(001) orthorhombic CaIrIn4 surface in Pmma, No. 51, 22.3 Å film by hybrid DFT (HSE06) => calculated band-gap energy 0.00 eV
orthorhombic Ta3B4 in Immm, No. 71, vanadium-for-Ta substitution (12-fold site), 1 in 15 by r2SCAN+D3(BJ) => DOS near E_F (about ±0.4 eV) 0.274 states/eV per atom
monoclinic Ga3Al3As2Sb4 in Pm, No. 6, neutral antisite Ga on the Sb sublattice (Ga_Sb) (site 3 of 4), 24-atom cell, from the pure elements by optB88-vdW (remark: doubtful: it includes the strain energy of another functional's geometry) => formation energy E_f 1.34 eV
(100) tetragonal zirconium monosulfide surface in P4/nmm, No. 129, 12.5 Å film by DFT (LDA) => DOS near E_F (about ±0.2 eV) 0.541 states/eV per atom
Y2Pt4InAl, (10-10) film, about 8 Å thick, with Co for the outermost Pt by hybrid DFT (HSE06) => calculated band-gap energy 0.00 eV
rhombohedral RbCrSe2 in R3m, No. 160, neutral Se-site vacancy (V_Se) (site 1 of 2), 28-atom cell by DFT (r2SCAN) => M_tot per cell 23 μ_B, largest single-site spin moment (m_max) 3.569 μ_B
rhombohedral Sc3Hf5N8 in R-3m, No. 166, neutral N-site vacancy (V_N) (next to 4 Hf and 2 Sc), 32-atom cell, from the pure elements by r2SCAN+SOC (remark: doubtful: it includes the strain energy of another functional's geometry) => formation energy E_f 3.98 eV
(11-20) trigonal InGaPSb surface in P3m1, No. 156, 8.4 Å film by r2SCAN+rVV10 => ionization potential 5.04 eV
(110) monoclinic Sc4Te4Se surface in C2/m, No. 12, 7.5 Å film by DFT-PBEsol => DOS near E_F (about ±0.2 eV) 0.619 states/eV per atom
rhombohedral Cd4ZnS5 in R3m, No. 160 by DFT-PBEsol => elastic-constant Debye temperature T_D 235.5 K
tetragonal Sr2Zn3Al5 in P-4m2, No. 115, neutral antisite Al on the Zn sublattice (Al_Zn) (4-fold site), 30-atom cell, from the pure elements by DFT-PBEsol => formation energy E_f -0.23 eV
tetragonal FrNa2SbS4 in I-42m, No. 121, Si-for-Sb substitution (Si_Sb), 1 in 4 by DFT-PBEsol => M_tot per cell 1 μ_B, largest single-site spin moment (m_max) 0.144 μ_B
β-NaFeO2-type zinc germanium nitride, Sn-for-Ge substitution (Sn_Ge), 1 in 8 by hybrid DFT (HSE06) => calculated largest E_g near the Fermi energy 2.968 eV, calculated gap between the highest occupied and lowest unoccupied levels 2.968 eV [measured: undoped ZnGeN2 (orthorhombic, Pna21): band gap = 3.3 eV (direct)]
(100) orthorhombic gallium monoxide surface in Immm, No. 71, 9.8 Å film by r2SCAN+rVV10 => surface formation energy 1.29 J m⁻²
trigonal Nb2WMoSe8 in P3m1, No. 156, Bi-for-Nb substitution (Bi_Nb) (site 1 of 2), 1 in 8 by r2SCAN+rVV10 => lattice parameter along the a axis 3.411 Å, c-axis length 26.05 Å, avg. dopant–NN distance (6 neighbors) 2.789 Å, change in average atomic volume 1.915 %
orthorhombic Rb2TlAs in Amm2, No. 38 by hybrid DFT (HSE06) => calculated band-gap energy 0.68 eV